First-principles data

When the Ge(110)–Rh2Sb interface is calculated with r2SCAN with HSE06 band edges (remark: this method failed its lab check), the n-type Schottky barrier is 0.71 eV and the p-type Schottky barrier is -0.06 eV. When amorphous Sc0.7Hf0.3O1.65 on Si is calculated with r2SCAN with hybrid band edges (remark: a learned potential made the glass; this method failed its lab check), the CBO (Sc0.7Hf0.3O1.65 minus Si) is 1.392 eV and the VBO (barrier for holes from Si into Sc0.7Hf0.3O1.65) is 3.458 eV. When Pm-3m VTc(110) on Pn-3m Cu2O(110) is calculated with r2SCAN+rVV10 with HSE06 band edges (remark: this method failed a lab check: a barrier's change between two metals on one substrate), the n-type Schottky barrier is 1.03 eV and the p-type Schottky barrier is 0.92 eV. We ran r2SCAN with HSE06 band edges on the ZnO(10-10)–ZrN interface (remark: this method failed its lab check) and found that its n-type Schottky barrier is -0.13 eV and its p-type Schottky barrier is 2.63 eV. We ran r2SCAN with HSE06 band edges on Ti2Ga on ZnO(10-10) (remark: this method failed its lab check) and found that its n-type Schottky barrier is -0.26 eV and its p-type Schottky barrier is 2.76 eV. We ran r2SCAN with HSE06 band edges on the N-terminated diamond(110)–Al interface (remark: this method failed its lab check) and found that its n-type Schottky barrier is 3.69 eV and its p-type Schottky barrier is 1.60 eV. When Cl interstitial at the Al(001)/Ge(001) interface (incorporated dose: 1.55x10^14 at/cm2) is calculated with HSE06 (remark: another sort of site lies lower; a lone dopant may differ; an idealized interface; the same calculation in r2SCAN failed its lab check), the electron injection barrier at the contact is 0.50 eV and the valence-band Schottky barrier is 0.25 eV. When the ilmenite-structured ZnTiO3(0001)–CuPd(110) interface is calculated with r2SCAN+rVV10 with HSE06 band edges, the n-type Schottky barrier is 2.07 eV.